{"formula": "SiO₂ film on the Si(001) substrate in model 3", "case": "Si atom (bonded to 2 O at 1.65 Å, 1 B at 1.98 Å and 1 Si at 2.41 Å; bonded to the added B; 0.5 Å into the amorphous SiO2 from the interface) at a Si dangling bond (backed by three Si, a centre of the Pb family) with B in place of the Si (charge 0; 1.2 Å into the Si from the interface) in a stack", "xc": "PBEsol ΔSCF on HSE06 geometries", "remark": "atoms' shifts narrowly missed their lab check; one small model of the interface; the frozen core made Si's shifts 12% too large in test molecules", "core-level Si 2p binding-energy shift (relative to the same atom without the defect) [eV]": -0.14, "initial-state part of the Si 2p shift (relative to the same atom without the defect) [eV]": -0.08, "final-state (screening) part of the Si 2p shift (relative to the same atom without the defect) [eV]": -0.06}
{"formula": "SiO2 on Si3N4", "case": "Si atom (bonded to 1 O at 1.79 Å and 4 N at 1.79 to 2.00 Å; bonded to the added O; 3.2 Å into the amorphous Si3N4 from the interface) at interstitial O (charge -2; 2.6 Å into the amorphous Si3N4 from the interface) in a stack", "xc": "HSE06 ΔSCF", "remark": "atoms' shifts narrowly missed their lab check; one small model of the interface; the frozen core made Si's shifts 12% too large in test molecules", "core-level Si 2p binding-energy shift (relative to the same atom without the defect) [eV]": -0.96}
{"formula": "nitrided SiO₂ layer on the basal faces of 4H-SiC", "case": "Si atom (bonded to 4 O at 1.56 to 1.83 Å; 2.9 Å from the defect's centre; 3.4 Å into the amorphous SiO2 from the interface at the C face (000-1) of 4H-SiC) at an O vacancy (charge +2; 4.3 Å into the amorphous SiO2 from the interface at the C face (000-1) of 4H-SiC) in a stack", "xc": "r2SCAN ΔSCF on HSE06 geometries", "remark": "atoms' shifts narrowly missed their lab check; one small model of the interface; atoms move off their sites; a final state kept from drawing electrons into an empty level; the frozen core made Si's shifts 12% too large in test molecules; includes this model's interface dipole", "core-level Si 2p binding-energy shift (relative to the mean line inside the 4H-SiC without the defect) [eV]": 4.90}
{"formula": "SiO₂/GaN(11̄00)", "case": "Si atom (bonded to 3 O at 1.61 to 1.63 Å and 1 Si at 2.41 Å; 1.2 Å from the defect's centre; 4.6 Å into the amorphous SiO2 from the interface) at an O vacancy (charge 0; 4.3 Å into the amorphous SiO2 from the interface) in a stack", "xc": "PBEsol ΔSCF on HSE06 geometries", "remark": "atoms' shifts narrowly missed their lab check; one small model of the interface; the frozen core made Si's shifts 12% too large in test molecules", "core-level Si 2p binding-energy shift (relative to the same atom without the defect) [eV]": -0.68, "initial-state part of the Si 2p shift (relative to the same atom without the defect) [eV]": -0.22, "final-state (screening) part of the Si 2p shift (relative to the same atom without the defect) [eV]": -0.46}
{"formula": "SiO₂/Si₀.₅Ge₀.₅(001) strained to Si", "case": "Si atom (bonded to 1 H at 1.67 Å, 1 O at 1.70 Å, 2 Si at 2.31 to 2.32 Å and 1 Ge at 2.36 Å; bonded to the added H; 2.5 Å into the Si0.5Ge0.5 from the interface) at interstitial H (charge -1; 3.3 Å into the Si0.5Ge0.5 from the interface) in a stack", "xc": "HSE06 ΔSCF", "remark": "atoms' shifts narrowly missed their lab check; one small model of the interface; the alloy is an ordered stand-in; the frozen core made Si's shifts 12% too large in test molecules", "core-level Si 2p binding-energy shift (relative to the mean line inside the Si0.5Ge0.5 without the defect) [eV]": -0.50}
{"formula": "ZB gallium arsenide", "case": "Si-on-As substitution paired with a Si-on-Ga substitution, charge 0, atom: Si with 1 Si at 2.34 Å and 3 Ga at 2.40 Å, part of the defect", "xc": "r2SCAN ΔSCF", "remark": "such values missed their lab check; one k-point can split like atoms by about 0.3 eV; the frozen core may make Si's shifts 10 to 20% too large", "core-level Si 2p binding-energy shift (relative to Si on Ga's site at charge +1) [eV]": -2.39, "initial-state part of the Si 2p shift (relative to Si on Ga's site at charge +1) [eV]": -2.36, "final-state (screening) part of the Si 2p shift (relative to Si on Ga's site at charge +1) [eV]": -0.03}
{"formula": "Si₄O₅N₂/Si(001) stack", "case": "Si atom (bonded to 1 F at 1.58 Å, 2 O at 1.64 to 1.66 Å and 1 N at 1.76 Å; bonded to the added F; 2.5 Å into the amorphous Si4O5N2 from the interface) at an O vacancy with added 2 F (charge 0; 1.5 Å into the amorphous Si4O5N2 from the interface) in a stack", "xc": "HSE06 ΔSCF", "remark": "atoms' shifts narrowly missed their lab check; one small model of the interface; the frozen core made Si's shifts 12% too large in test molecules", "core-level Si 2p binding-energy shift (relative to the same atom without the defect) [eV]": 0.40}
{"formula": "alpha-quartz germanium dioxide", "case": "Si-on-Ge substitution paired with a Si-on-Ge substitution, charge 0, atom: Si with 4 O at 1.62 to 1.63 Å, part of the defect", "xc": "r2SCAN ΔSCF", "remark": "such values missed their lab check; the frozen core may make Si's shifts 10 to 20% too large", "core-level Si 2p binding-energy shift (relative to Si on Ge's site at charge 0) [eV]": 0.08, "initial-state part of the Si 2p shift (relative to Si on Ge's site at charge 0) [eV]": 0.03, "final-state (screening) part of the Si 2p shift (relative to Si on Ge's site at charge 0) [eV]": 0.05}
{"formula": "slab of GaN with Si₃N₄-covered polar faces", "case": "Si atom (bonded to 3 N at 1.73 to 1.77 Å and 1 Si at 2.63 Å; 1.3 Å from the defect's centre; 3.3 Å into the amorphous Si3N4 from the interface at the N face (000-1) of GaN) at an N vacancy (charge -1; 4.0 Å into the amorphous Si3N4 from the interface at the N face (000-1) of GaN) in a stack", "xc": "PBEsol ΔSCF on HSE06 geometries", "remark": "atoms' shifts narrowly missed their lab check; one small model of the interface; a bond of the stack has broken; the frozen core made Si's shifts 12% too large in test molecules", "core-level Si 2p binding-energy shift (relative to the same atom without the defect) [eV]": -0.54, "initial-state part of the Si 2p shift (relative to the same atom without the defect) [eV]": -0.06, "final-state (screening) part of the Si 2p shift (relative to the same atom without the defect) [eV]": -0.48}
{"formula": "ZrSiO4", "sg": "I41/amd", "case": "F on O's site next to a vacancy of Zr, charge -3, atom: Si with 3 O at 1.60 Å and 1 F at 1.62 Å, 1.6 Å from the defect", "xc": "HSE06 ΔSCF on r2SCAN geometries", "remark": "such values missed their lab check; the frozen core may make Si's shifts 10 to 20% too large", "core-level Si 2p binding-energy shift (relative to the perfect crystal) [eV]": 0.09}
{"formula": "fully strained Si₀.₅Ge₀.₅ on Si(001)", "case": "Si atom (bonded to 2 Si at 2.33 to 2.36 Å and 2 Ge at 2.39 to 2.43 Å; 3.9 Å from the defect's centre; 4.9 Å into the Si0.5Ge0.5 from the interface) at a Si vacancy (charge -1; spin moment 1 μB; 7.7 Å into the Si0.5Ge0.5 from the interface) in a stack", "xc": "HSE06 ΔSCF", "remark": "atoms' shifts narrowly missed their lab check; one small model of the interface; the mean of any spin-split line; the frozen core made Si's shifts 12% too large in test molecules", "core-level Si 2p binding-energy shift (relative to the mean line inside the Si0.5Ge0.5 without the defect) [eV]": -0.37}
{"formula": "interface model of orthorhombic Hf₀.₅Zr₀.₅O₂(100) on a-SiO₂", "case": "Si atom (bonded to 4 O at 1.59 to 1.82 Å; 2.9 Å from the defect's centre; 6.1 Å into the amorphous SiO2 from the other interface) at an O vacancy (charge +2; 4.6 Å into the amorphous SiO2 from the interface) in a stack", "xc": "r2SCAN ΔSCF on HSE06 geometries", "remark": "atoms' shifts narrowly missed their lab check; one small model of the interface; the alloy is an ordered stand-in; atoms move off their sites; the frozen core made Si's shifts 12% too large in test molecules; not converged with the cell's size", "core-level Si 2p binding-energy shift (relative to the mean line inside the amorphous SiO2 without the defect) [eV]": 1.48}